Calculated properties

## monoclinic Fe₂Pd₂Ni₃ in C2/m, No. 12, +1.6% (001) biaxial strain, out-of-plane dimension fixed
SOGGA results
net magnetic moment: 1.19 μB/atom

## monoclinic Zr₃Pt₂Ni in P2₁/m, No. 11
PBEsol results
volume: 17.9 Å³/atom